Simulation summary

Q: What does r²SCAN+U give for braunite Mn7SiO12?
A: The bulk modulus is 183 GPa.

Q: What does r²SCAN give for N4 Nb2 Ni1 in P1?
A: The calculated band gap is 0.46 eV.

Q: What does r²SCAN give for Fe1 Na1 O3 in R-3?
A: The bulk modulus is 98 GPa.

Task: estimate the r²SCAN+rVV10 result for F2 Rb6 S5 in P1.
Answer: formation energy -1.59 eV per atom

Q: What does G₀W₀@HSE06 with spin-orbit coupling give for As4 Ga2 Hg1 Sn1 in I-4 (start: HSE06)?
A: The margin of the class by G0W0 is 0.15 eV and the inversion energy by G0W0 (negative if inverted) is 0.15 eV.

Q: What does r²SCAN+rVV10 give for NbSe3 in P21/m?
A: The net magnetic moment is 0.00 μB per atom.

Task: estimate the r²SCAN result for Ge3 Hf1 in Pmma.
Answer: net magnetic moment 0.00 μB per atom

Q: What does r²SCAN+U give for RbAgFeF6 in Pnma?
A: The density is 4.15 g/cm³ and the energy above competing phases is 26 meV/atom.

Task: estimate the r²SCAN+rVV10 result for Cu2RuTe3 in Pmn21.
Answer: density 8.10 g/cm³, energy above competing phases 47 meV/atom, cohesive energy 3.94 eV/atom and states at Fermi level 0.17 per eV per atom

Q: What does r²SCAN give for B6 Be2 O11 in P-1?
A: The density is 3.18 g/cm³, the energy above competing phases is 32 meV/atom and the cohesive energy is 6.63 eV/atom.

Task: estimate the r²SCAN result for Hf1 Mg3 O5 in Pmma.
Answer: density 5.63 g/cm³, energy above competing phases 53 meV/atom and cohesive energy 6.05 eV/atom

Q: What does r²SCAN give for half-Heusler CoMnTe?
A: The shear modulus is 56 GPa and the Young's modulus is 145 GPa.

Q: What does r²SCANh give for O6 Pd1 Ti2 in Cmmm?
A: The calculated least direct gap is 1.15 eV, the calculated band gap with spin-orbit coupling is 1.16 eV, the density is 5.31 g/cm³ and the energy above competing phases is 29 meV/atom.

Q: What does r²SCAN give for Cu2 O4 Sr3 in Cmcm?
A: The largest atomic moment is 0.46 μB, the magnetisation is 0.00 T, the size of the spin polarisation at Fermi level is 0.00 % and the lead of parallel spins over the best other order is -78 meV per magnetic atom.

Q: What does r²SCAN+U give for Ac2 O7 W2 in I41/a?
A: The shear modulus is 72 GPa and the Young's modulus is 190 GPa.

Q: What does an optimally tuned hybrid (PBE-based) give for O5 Ti1 Tl2 in Pnma?
A: The tuned share of exact exchange at short range is 18.6 % and the spread of the Wannier function that it's tuned on is 1.06 Å².